Computed values

cubic LiScTl<sub>2</sub>F<sub>6</sub> (Fm-3m), neutral thallium self-interstitial (Tl<sub>i</sub>), vs. pure elements, 40 atoms/cell; MACE-MPA-0 (machine-learned potential); E<sub>f</sub> 2.6 eV